* hydroxylated β-Ga2O3(010) (initially 5.8 terminal and 5.8 bridging OH/nm²) with 2.9 OH/nm² replaced by Cl, simulation cell with a 1.37 nm² cross-section parallel to the surface: RPBE//r²SCAN+rVV10 shift of the vacuum level from the unmodified surface (against the potential deep in the slab) 0.93 eV
* initially clean bixbyite In2O3(111) with 0.6 O atoms per nm² each replaced by 2 Br, simulation cell with a 1.78 nm² cross-section parallel to the surface: r²SCAN+rVV10 shift of the vacuum level from the unmodified surface (against the potential deep in the slab) 0.23 eV
* initially clean monoclinic ZrO2(-111) with 1.5 × 10¹⁴ O atoms per cm² replaced, each by 2 Br atoms, simulation cell with a 1.33 nm² cross-section parallel to the surface: HSE06//r²SCAN+rVV10 shift of the vacuum level from the unmodified surface (against the potential deep in the slab) 0.77 eV
* AlN(10-10), with one NH2 on each top Al and one H on each top N, after adsorbing 2.2 HF per nm², simulation cell with a 0.93 nm² cross-section parallel to the surface: HSE06//r²SCAN+rVV10 shift of the vacuum level from the unmodified surface (against the potential deep in the slab) 0.27 eV